Calculated properties

Compound	Symmetry	System	Method	Distance from the Hf atom to its nearest neighbour, Te (charge +1) [Å]	Displacement of the Hf atom from the lattice site (charge +1) [Å]
BiSbTe3	P2/m	substitutional Hf on the Bi site, chemically ordered alloy	DD-RSH-CAM	2.91	0.24